Computed values

Task: estimate the r2SCAN meta-GGA result for KSrPaZrO6 [P21].
Answer: V/N 15.0 Å³/atom

Task: estimate the r2SCAN meta-GGA result for In2Ti8N9 [R-3m].
Answer: modulus of rigidity 99 GPa and modulus of elasticity in tension 251 GPa

Task: estimate the DFT (PBEsol) result for Hf7Al3B20 [P6/mmm].
Answer: ρ_calc 9.12 g/cm^3, energy relative to the most stable decomposition products 54 meV atom⁻¹ and DOS at the Fermi level 0.14 per eV per atom

Q: What does r2SCAN meta-GGA give for Co2Zn [I4/mmm]?
A: The V/N is 11.6 Å³/atom.

Q: What does r2SCAN+U give for WSi2O6 [Pbcn]?
A: The formation energy is -2.67 eV per atom.

Q: What does r2SCAN+rVV10 give for Cu(N2)(PF6) [P213]?
A: The V/N is 15.5 Å³/atom.

Task: estimate the HSE06 hybrid DFT result for NdCu2O4 [C2/c] (remark: 4f levels left out).
Answer: computed min. direct gap 1.86 eV

Task: estimate the r2SCAN meta-GGA result for the (001) facet of Nb2SiB2 [Pmmn] (remark: on (001), nearest to Si).
Answer: r²SCAN barrier height Eb for dissociative chemisorption of gaseous H2O 0.27 eV, activation barrier Ea for H2O(ads) dissociation calculated with the r2SCAN functional 0.39 eV and r2SCAN saddle-point energy for H2O dissociation 0.27 eV

Task: estimate the r2SCAN meta-GGA result for Pd3Cu19Ag2Au12 [C2/m].
Answer: V/N 14.1 Å³/atom

Task: estimate the r2SCAN meta-GGA result for LiPr4CuO8 [Cmmm].
Answer: V/N 14.0 Å³/atom

Task: estimate the r2SCAN+rVV10 result for PbSn3O8 [Cmmm].
Answer: net magnetic moment μ 0.00 μ_B/atom

Q: What does r2SCAN+rVV10 give for the (110) facet of CsTlF3 [Fm-3m]?
A: The surface formation energy is 0.28 J/m².